bcc W(100) under a thin melt-quenched WO3 layer, layer of 45 atoms per nm², mean of 2 samples, 161 Å² surface cell by r²SCAN (remark: a learned potential made the layer; the bare face reconstructs in this cell) -> mean interatomic distance of bonded W–O pairs linking added atoms and substrate 2.08 Å, d_avg of W–W bonds between added and substrate atoms 2.91 Å